First-principles data

Al3La2Pt4Sn (P-4m2, #115), V_Pt^{0} (site 1 of 3), 30-atom cell; LAK; density of states within about 0.4 eV of the Fermi energy 0.491 states/eV per atom
CeMnSi (P4/nmm, #129), Ge_Si, 1 in 8; r2SCAN meta-GGA; density of states within about 0.4 eV of the Fermi energy 1.695 states/eV per atom
C6Ge4Si3Sn3 (Cm, #8); PBEsol+D3(BJ); density of states within about 0.4 eV of the Fermi energy 0.108 states/eV per atom
RhSi3Y3 (P-1, #2), V_Y^{0} (16-fold site), 28-atom cell; HSE06 hybrid DFT; density of states within about 0.4 eV of the Fermi energy 0.457 states/eV per atom
CHf4N6Zr3 (Cm, #8), O_N (site 6 of 6), 1 in 18; DFT (PBEsol); density of states within about 0.4 eV of the Fermi energy 0.302 states/eV per atom
MoSi8V2W (P2/m, #10), Sn_Si (next to 1 Mo, 5 Si, 2 V and 2 W), 1 in 16; r2SCAN meta-GGA; density of states within about 0.4 eV of the Fermi energy 0.322 states/eV per atom
Ag2LaSn (P63/mmc, #194); TASK; density of states within about 0.4 eV of the Fermi energy 0.521 states/eV per atom
Ir3RhY2 (R-3m, #166), Ru_Rh, 1 in 4; HSE06 hybrid DFT; density of states within about 0.4 eV of the Fermi energy 0.557 states/eV per atom
TiV4W (F-43m), Nb substituting for W, 1 in 4; HSE06 hybrid DFT; density of states within about 0.4 eV of the Fermi energy 1.156 states/eV per atom
Co2Sc3Zn3 (P-62m, #189), Zn_Sc^{0}, 24-atom cell; r2SCAN+rVV10; density of states within about 0.4 eV of the Fermi energy 0.732 states/eV per atom
Co4Fe6NiPd (P4mm, #99); HSE06 hybrid DFT (remark: doubtful: the cell isn't fully relaxed); density of states within about 0.4 eV of the Fermi energy 0.282 states/eV per atom; spin polarization around the Fermi energy -17.67 %; maximum site-projected spin moment 3.527 Bohr magnetons
AuMg4Sc5 (P4/mmm, #123), V_Sc^{0} (site 1 of 3), 40-atom cell; SOGGA; density of states within about 0.4 eV of the Fermi energy 1.091 states/eV per atom
Nb3TaTi (P-1, #2), Ti_Nb^{0} (next to 4 Nb, 2 Ta and 2 Ti), 30-atom cell; r2SCAN meta-GGA; density of states within about 0.4 eV of the Fermi energy 1.373 states/eV per atom
Al3Co2Cu (P4/mmm, #123), Ni_Cu, 1 in 4; SCAN+rVV10; density of states within about 0.4 eV of the Fermi energy 0.386 states/eV per atom
Ca3Pt4Y (I4/mmm, #139), Ca_Y^{0}, 32-atom cell; HSE06 hybrid DFT; density of states within about 0.4 eV of the Fermi energy 0.217 states/eV per atom
cubic Laves phase Cr2Ta, Zr_Cr, 1 in 16; r2SCAN meta-GGA; density of states within about 0.4 eV of the Fermi energy 0.846 states/eV per atom
AuCu2 (I41/amd, #141); r2SCAN+rVV10+SOC; density of states within about 0.4 eV of the Fermi energy 0.274 states/eV per atom
BaAg3In4 (P4/mmm), neutral Ag vacancy (5-fold site), 32-atom cell; r2SCAN meta-GGA; density of states within about 0.4 eV of the Fermi energy 0.414 states/eV per atom
Au2Cu2Sn (P4/mbm, #127), Al_Sn, 1 in 6; HSE06 hybrid DFT; density of states within about 0.4 eV of the Fermi energy 0.218 states/eV per atom
ordered Zr0.5Ti0.5Se2 (P2/m, #10), Sb_Se (next to 2 Ti and 1 Zr), 1 in 16; GFN1-xTB (tight binding) (remark: doubtful: it relaxed to a cell whose proportions differ from the given one's by over 8%); density of states within about 0.4 eV of the Fermi energy 1.288 states/eV per atom
Ag2AuCu3In4Sn2 (Fmm2, #42); DFT (PBEsol); density of states within about 0.4 eV of the Fermi energy 0.343 states/eV per atom; energy relative to the composition-weighted average of Au2AgIn2Sn and Cu2AgIn2Sn in their P-4m2 forms 2.393 meV/atom
NbTa10 (C2/m, #12); DFT (PBEsol); density of states within about 0.4 eV of the Fermi energy 1.312 states/eV per atom; modulus of rigidity (Hill average) 70.97 GPa; Hill Young's modulus E_H 190.9 GPa; Poisson's ratio (Hill) 0.345; aggregate compressional wave velocity V_P 4.295 km/s; transverse elastic wave velocity in the polycrystal 2.089 km/s
AgAuIn4 (P4/mmm, #123), Li_Ag, 1 in 4; r2SCAN+SOC; density of states within about 0.4 eV of the Fermi energy 0.323 states/eV per atom
CaPtSi (Pnma, #62); r2SCAN meta-GGA; density of states within about 0.4 eV of the Fermi energy 0.411 states/eV per atom